Calculated properties

r2SCAN+rVV10 run on HfSeTe (space group P3m1) finished: volume = 28.1 Å³ per atom
GGA-PBEsol run on Al₄In₂N₃As₃ (space group P3m1) finished: density of states within about 0.4 eV of the Fermi level = 0.076 states/eV per atom, shear modulus (Hill average) = 37.06 GPa, Young's modulus (Hill average) = 98.42 GPa, elastic constant C11 = 142.8 GPa, elastic constant C12 = 69.87 GPa, elastic constant C13 = 62.42 GPa
r²SCAN run on Hg₄MgSe₂Te₃ (space group R3m) finished: volume = 32.7 Å³ per atom
r²SCAN run on AlAg₂Y₃ (space group P3̄m1) finished: resistivity times mean free path, ρλ (along c) = 28.63 10⁻¹⁶ Ω m²
HSE run on SbAlF6 (space group R-3) finished: energy of formation = -2.96 eV per atom
WC run on Ga₂Se₂Te (space group I4₁md) finished: calculated smallest direct gap = 1.651 eV
r2SCAN+rVV10 run on TiSSe (space group P6₃mc) finished: density of states within about 0.2 eV of the Fermi level = 0.217 states/eV per atom
GGA-PBEsol run on SnCdLi₂Br₆ (space group R3) finished: calculated smallest direct gap = 2.561 eV